tetragonal CmCdO2 (space group P4/mmm, tetragonal) by LDA+U+SOC (remark: doubtful: it includes the strain energy of another functional's geometry) → energy of mixing from CmO and CdO in the Fm-3m structure -25.10 meV/atom
Zr5Ti4Ir4 (space group I4/m), (101) surface, 11.9 Å film by PET-OMat-S (machine-learned potential) → surface energy 1.72 J/m2
monoclinic ordered Cd0.6Zn0.4S0.6Te0.4 (space group Cm, monoclinic) by r²SCAN → computed smallest direct gap 1.044 eV
rhombohedral Hf1 Mg1 N2 (space group R-3m, rhombohedral) by GGA-PBEsol → shear modulus (Hill average) 142.4 GPa, Young's modulus (Hill average) 344.4 GPa, elastic constant C11 465.4 GPa, elastic constant C12 100.3 GPa, elastic constant C13 71.94 GPa, elastic constant C33 371.8 GPa